Crystal  Space group  System  observed  Theory  Result
MgMnSSe  Pmm2  fixed MgZnSSe cell  -  PW91+U  largest spin moment on one atom 4.564 μB
LiNbO3-type TiFeO3  -  (0001) in-plane biaxial strain of +1%  unstrained TiFeO3 (ilmenite, R-3): ordered moment 4 μB (for Fe)  mBJ  largest spin moment on one atom 3.666 μB
CdMnTe2  Cm  -  -  vdW-DF2  largest spin moment on one atom 4.428 μB
Rb2Ni3MnF12  R-3m  -  -  PBE+U  largest spin moment on one atom 3.080 μB
Co2RhNiP2  P-62m  at p = 10 GPa  -  r²SCAN  largest spin moment on one atom 0.687 μB
VSnS4  P3m1  (0001) in-plane biaxial strain of -2.25%  -  LDA+U  largest spin moment on one atom 1.336 μB
MnCo3PbGa3  R3  ε_biax = +2% in the (0001) plane, all other strains zero  -  GGA-PBEsol  largest spin moment on one atom 3.099 μB; energy relative to the unstrained cell 8.742 meV/atom; mean in-plane stress, positive in tension 4.814 GPa
alpha-BiFeO3  -  at p = 2.5 GPa  BiFeO3 (perovskite, R3c) at ambient pressure: ordered moment 3.7 μB (for Fe, neutron diffraction)  r²SCAN  largest spin moment on one atom 3.736 μB